First-principles data

diamond cubic Si [Fd-3m], Ga on Si's site next to Sn on Si's site, charge 0, spin 1/2, about C3v symmetry, nucleus: Si with 3 Si at 2.34 to 2.36 Å and 1 Ga at 2.36 Å, 3.94 Å from the atom with the most spin, mean of 3 alike by DFT-HSE06 (remark: probably depends on the cell's size; the isotropic part lacks core polarization) → isotropic ²⁹Si hyperfine coupling a 1.08 MHz, axial ²⁹Si hyperfine coupling b (A∥ = a + 2b) -3.33 MHz
4H-carborundum, pair made of As at the Si position and the C vacancy, 4H polytype, charge 0, spin 1/2, on the hexagonal site of Si and the quasi-cubic site of C, about Cs symmetry, nucleus: Si with 3 C at 1.87 to 1.98 Å, 3.04 Å from the atom with the most spin, mean of 2 alike by DD-PBE0 on HSE06 geometries (remark: the isotropic part lacks core polarization) → isotropic ²⁹Si hyperfine coupling a -33.6 MHz, axial ²⁹Si hyperfine coupling b (A∥ = a + 2b) -5.56 MHz
β-Si3N4 [P63/m], Mg on Si's site next to a vacancy of N, charge -2, spin 1/2, on the N site with 3 Si at a mean 1.73 Å, about Cs symmetry, nucleus: Si with 3 N at 1.77 to 1.78 Å, 2.95 Å from the atom with the most spin by PBEsol on HSE06 geometries (remark: the isotropic part lacks core polarization) → isotropic ²⁹Si hyperfine coupling a -659 MHz, axial ²⁹Si hyperfine coupling b (A∥ = a + 2b) -29.7 MHz
α-quartz silicon dioxide, Pt at the Si position, charge +1, spin 1/2, about C2 symmetry, nucleus: Si with 4 O at 1.60 to 1.62 Å, 5.63 Å from the atom with the most spin, mean of 2 alike by DFT-HSE06 (remark: the ground state is unsure; the isotropic part lacks core polarization) → isotropic ²⁹Si hyperfine coupling a 0.63 MHz, axial ²⁹Si hyperfine coupling b (A∥ = a + 2b) -0.15 MHz